- Mo8MgAl39 (No. 5): vdW-DF3-opt2 electronic density of states near the Fermi level (within about 0.4 eV) 0.207 states/eV per atom
- CoAu2CuSn4 (No. 156), neutral tin monovacancy (V_Sn) (next to 3 Au and 3 Cu), periodic cell with 32 atoms: HSE12s electronic density of states near the Fermi level (within about 0.4 eV) 0.398 states/eV per atom
- ScInN2 (C2/c), neutral N interstitial, 32-atom cell, from the pure elements: MACE-MPA-0 (machine-learned potential) formation energy 2.85 eV
- YbZn2As2 (P-3m1), neutral As vacancy, 30-atom cell: r²SCAN average outward movement of the atoms coordinating the defect site -0.529 Å, maximum host-atom displacement 2.203 Å
- Co4Ga (No. 87): WC electronic density of states near the Fermi level (within about 0.4 eV) 1.260 states/eV per atom, spin polarization near the Fermi level -53.07 %, maximum site-projected spin moment 1.325 Bohr magnetons
- Hf2TiMoN2(010) slab (No. 38), 14.9 Å slab: r²SCAN workfunction 3.77 eV
- Ti2VSn2S10 (No. 12), 2D form, 1L: HSEsol net magnetization 0.07 μB per atom
- Pd2Ge (No. 157), substitutional indium on the palladium site (In_Pd) (11-fold site), site fraction 1/18: r2SCAN+SOC electronic density of states near the Fermi level (within about 0.4 eV) 0.210 states/eV per atom